Calculated properties

rev-vdW-DF2 predicts that an ordered monolayer of the aminosilane C16H37NSi (O-H* + R-SiMe2(NMe2) → O-SiMe2R* + HNMe2, R = dodecyl) on α-quartz SiO2(10-10) with 7.6 vicinal silanols per nm² (grafting density 2.55 molecules/nm², 2 per simulation cell) (remark: this kind of calculation missed its lab check; such changes were mostly too negative) has a change in work function on coating (the step in the vacuum level, with no band bending) of -1.13 eV.

rev-vdW-DF2 gives an ordered monolayer of the alkyne C6H10 (C-H* + R-C≡CH → C-CH=CHR*, R = butyl) on H-terminated (111) face of diamond, one H on every top C atom (grafting density 5.21 molecules/nm², 2 per simulation cell) (remark: this kind of calculation missed its lab check; such changes were mostly too negative) a change in work function on coating (the step in the vacuum level, with no band bending) of -0.46 eV.

rev-vdW-DF2 predicts that an ordered monolayer of the thiol C11H25NS (R-SH → RS* + ½ H2, R = 11-aminoundecyl) on clean Mo(110) (grafting density 4.09 molecules/nm², 2 per simulation cell) (remark: this kind of calculation missed its lab check; such changes were mostly too negative) has a change in work function on coating of -2.45 eV.

r²SCAN+rVV10 on rev-vdW-DF2 geometries gives an ordered monolayer of the carboxylic acid C3H6O2 (R-COOH → RCOO* + H*, R = ethyl, H* on a surface anion) on bare GaN(10-10) (4.06 molecules per nm², 2 per cell) (remark: this kind of calculation missed its lab check; such changes were mostly too negative) a change in work function on coating (the step in the vacuum level, with no band bending) of -0.90 eV.

BEEF-vdW on rev-vdW-DF2 geometries predicts that an ordered monolayer of the alkyne C6H10 (R-C≡CH → RCC* + ½ H2, R = butyl) on clean Ag(111) (grafting density 4.63 molecules/nm², 1 per simulation cell) (remark: this kind of calculation missed its lab check; such changes were mostly too negative) has a change in work function on coating of -1.41 eV.

rev-vdW-DF2 predicts that an ordered monolayer of the phosphonic acid C6H7O3P (R-PO(OH)2 → RPO3H* + H*, R = phenyl, H* on a surface anion) on bare tetragonal SrTiO3(001), TiO2-ended (grafting density 4.95 molecules/nm², 3 per simulation cell) (remark: this kind of calculation missed its lab check; such changes were mostly too negative; not every molecule is bonded to the surface; protons moved, so the layer isn't quite the equation's product) has a change in work function on coating (the step in the vacuum level, with no band bending) of -1.11 eV.

r²SCAN+rVV10 on rev-vdW-DF2 geometries gives an ordered monolayer of the carboxylic acid C8H8O2 (R-COOH → RCOO* + ½ H2, R = benzyl) on pristine RuAl(110) (grafting density 3.19 molecules/nm², 2 per simulation cell) (remark: this kind of calculation missed its lab check; r2SCAN+rVV10's magnetism here may be an artefact; such changes were mostly too negative; a ring has leant over, and binds through its carbons) a change in work function on coating of -1.28 eV.

rev-vdW-DF2 predicts that an ordered monolayer of the carboxylic acid C7HF5O2 (R-COOH → RCOO* + H*, R = pentafluorophenyl, H* on a surface anion) on pristine (0001) face of the α polymorph of Al₂O₃ (grafting density 3.41 molecules/nm², 2 per simulation cell) (remark: this kind of calculation missed its lab check; such changes were mostly too negative) has a change in work function on coating (the step in the vacuum level, with no band bending) of 0.07 eV.

optB88-vdW on rev-vdW-DF2 geometries gives an ordered monolayer of the phosphonic acid C6H6F9O3P (R-PO(OH)2 → RPO3H* + H*, R = 1H,1H,2H,2H-perfluorohexyl, H* on a surface anion) on bare monoclinic HfO2(001) (1.9 molecules per nm², 1 per cell) (remark: this kind of calculation missed its lab check; such changes were mostly too negative; the surface may rebuild to a lower form; protons moved, so the layer isn't quite the equation's product; includes a rearrangement of the surface) a change in work function on coating (the step in the vacuum level, with no band bending) of -1.04 eV.

BEEF-vdW on rev-vdW-DF2 geometries predicts that an ordered monolayer of the carboxylic acid C19H38O2 (R-COOH → RCOO* + ½ H2, R = octadecyl) on clean Al(111) (grafting density 4.84 molecules/nm², 1 per simulation cell) (remark: this kind of calculation missed its lab check; such changes were mostly too negative; a thicker slab binds a little more weakly) has a change in work function on coating of -1.83 eV.

r²SCAN+rVV10 on rev-vdW-DF2 geometries predicts that an ordered monolayer of the phosphonic acid C8H19O3P (R-PO(OH)2 → RPO3H* + ½ H2, R = octyl) on bare WC(0001), ending in W (grafting density 3.9 molecules/nm², 2 per simulation cell) (remark: this kind of calculation missed its lab check; such changes were mostly too negative) has a change in work function on coating of -2.85 eV.

BEEF-vdW on rev-vdW-DF2 geometries predicts that an ordered monolayer of the carboxylic acid C19H38O2 (R-COOH → RCOO* + ½ H2, R = octadecyl) on bare Nb(110) (3.72 molecules per nm², 2 per cell) (remark: this kind of calculation missed its lab check; such changes were mostly too negative; a carboxylate has bent over, and binds through its carbon too) has a change in work function on coating of -0.90 eV.

r²SCAN+rVV10 on rev-vdW-DF2 geometries predicts that an ordered monolayer of C6H6O (R-OH → RO* + ½ H2, R = phenyl) on clean Rh(111) (grafting density 3.22 molecules/nm², 1 per simulation cell) (remark: this kind of calculation missed its lab check; such changes were mostly too negative) has a change in work function on coating of -1.16 eV.

r²SCAN+rVV10 on rev-vdW-DF2 geometries gives an ordered monolayer of the sulfonic acid C12H26O3S (R-SO3H → RSO3* + H*, R = dodecyl, H* on a surface anion) on bare rutile SnO₂(110) (grafting density 3.11 molecules/nm², 2 per simulation cell) (remark: this kind of calculation missed its lab check; sensitive to the slab's thickness; such changes were mostly too negative) a change in work function on coating (the step in the vacuum level, with no band bending) of -1.52 eV.

r²SCAN+rVV10 on rev-vdW-DF2 geometries gives an ordered monolayer of the carboxylic acid C7H6O2 (R-COOH → RCOO* + H*, R = phenyl, H* on a surface anion) on bare Ga₂O₃(010) in its β phase (grafting density 1.46 molecules/nm², 1 per simulation cell) (remark: this kind of calculation missed its lab check; such changes were mostly too negative) a change in work function on coating (the step in the vacuum level, with no band bending) of -1.49 eV.

r²SCAN+rVV10 on rev-vdW-DF2 geometries predicts that an ordered monolayer of the phosphonic acid C6H7O3P (R-PO(OH)2 → RPO3* + H2, R = phenyl) on bare Ta(110) (3.72 molecules per nm², 2 per cell) (remark: this kind of calculation missed its lab check; such changes were mostly too negative) has a change in work function on coating of -2.98 eV.